Calculations on the initial uptake of (cyclopentadienyl)tris(dimethylamido)hafnium after the inhibitor butanethiol (100 Pa; a full layer wherever it stays) on bare Cu(111) versus amorphous SiO2 with 4.1 OH per nm² (precursor at 10 Pa) with transition-state theory on rev-vdW-DF2//r²SCAN+rVV10 (no better than guessing on published processes) (remark: this method missed its lab check on sticking probabilities; first steps on ideal surfaces, not a film's selectivity; one patch of a glass that a learned potential made; the slab has a lower form; this approach missed its lab check on selectivity; uptake on Cu(111) is rough) yield a log10 of the ratio of the uptake rate on Cu(111) to that on SiO2 at 150 °C of -36.9 and a log10 of the ratio of the uptake rate on Cu(111) to that on SiO2 at 250 °C of -31.6.